Simulation summary

SrZrO3 (Pnma); r2SCAN; net spin moment 0.00 Bohr magnetons per atom
Ag1 Cu1 F6 S1 (Cmcm, No. 63); r²SCAN+rVV10; net spin moment 0.00 Bohr magnetons per atom
Fe4 Mo1 Ti3 (Im-3m, No. 229); r2SCAN; net spin moment 0.42 Bohr magnetons per atom
Al1 B2 Mn1 Pd4 (P-3m1, No. 164); r2SCAN; net spin moment 0.00 Bohr magnetons per atom